Computed values

orthorhombic CaMgMnO4 (Fmm2) by DFT (PBEsol) => maximum atom-resolved spin moment 2.480 Bohr magnetons